- the gas-phase dissociative electron attachment e⁻ + InMe(OH) → In(OH) + CH3⁻: PBE0-D3(BJ)//ωB97X-D3(BJ) (remark: not checked against measurements) thermodynamic threshold energy at 0 K 0.76 eV
- gas-phase dissociative ionization e⁻ + ZnEt(nBu) → ZnEt + nBu⁺ (rearranged) + 2 e⁻: r2SCAN-D4//ωB97X-D3(BJ) (remark: not checked against measurements) thermodynamic threshold energy at 0 K 9.73 eV
- the gas-phase dissociative electron attachment e⁻ + BH(OH)2 → B(OH)2 + H⁻: r2SCAN-D4//ωB97X-D3(BJ) (remark: not checked against measurements) thermodynamic threshold energy at 0 K 3.61 eV
- gas-phase ion-pair formation e⁻ + SiCl3(Me-amd) → SiCl2(Me-amd)⁺ + Cl⁻ + e⁻, Me-amd: N,N'-dimethylacetamidinato: ωB97M-V//ωB97X-D3(BJ) (remark: not checked against measurements) thermodynamic threshold energy at 0 K 5.86 eV